First-principles data

r²SCAN gives BiCuSnS4 (space group Imma) a mean Bader basin volume V_Bader of Bi of 20.8 Å³, a mean Bader basin volume V_Bader of Cu of 15.1 Å³, a mean Bader basin volume V_Bader of Sn of 15.8 Å³ and a mean Bader basin volume V_Bader of S of 26.6 Å³.
r²SCAN gives SrMg2SnSi (space group I4mm) a modulus of rigidity of 31.0 GPa, a Young's modulus (Y) of 76.6 GPa, a Poisson's ratio σ of 0.24, a theoretical density of 3.72 g/cc, a K of 48.2 GPa and a universal anisotropy index (5G_V/GR + KV/KR − 6) of 0.15.
r²SCAN gives GaAu3Sr (space group No. 194) a NN Au–Ga separation of 2.64 angstrom and a NN Sr–Au separation of 3.32 angstrom.
r²SCAN+rVV10 predicts that C14H18F6N2O2 (space group P-1) has a NN C–H separation of 1.09 angstrom, a NN C–O separation of 1.22 angstrom, a NN C–F separation of 1.33 angstrom and a NN C–N separation of 1.34 angstrom.
r²SCAN+rVV10 gives C10H22 (space group P-1) a hole mass 14° off [111] of 2.3 m_e, a hole mass 34° off [11−1] of 5.4 m_e and a hole mass 14° off [1−10] of 10 m_e.
r²SCAN gives Am2ZnBaS5 (space group No. 140) a plasma energy ħω_p of 0.75 eV, a Fermi velocity vF (rms) of 0.93 ×10⁵ m/s, a ρλ of 88.6 ×10⁻¹⁶ Ω m², a ħω_p,min of 0.68 eV, a maximum plasma frequency of 0.87 eV and a resistivity × MFP along the best axis of 64.8 ×10⁻¹⁶ Ω m².
r²SCAN gives Sn3Zn2O8 (space group No. 12) a B/G of 2.54, a compressional wave velocity of 5.74 km/s, a S-wave velocity VS of 2.92 km/s, a vm of 3.27 km/s, a T_Debye of 422 K and a minimum lattice thermal conductivity κ_min of 1.2 W/(m K).
r²SCAN+rVV10 gives Pb2Sb2Te5 (space group No. 164) an effective mass of conduction electrons within the a–b plane of 0.22 m_e and an electron effective mass along c of 0.69 m_e.